[HSE06 on r2SCAN geometries] amorphous In-Ga-Zn oxide (In:Ga:Zn = 4:2:3), Zn atom (bonded to 4 O at 1.91 to 2.17 Å), defect-free, quenched sample 1 (remark: such values missed their lab check; a learned potential made the glass): quadrupole coupling C_Q of ⁶⁷Zn = -21.5 MHz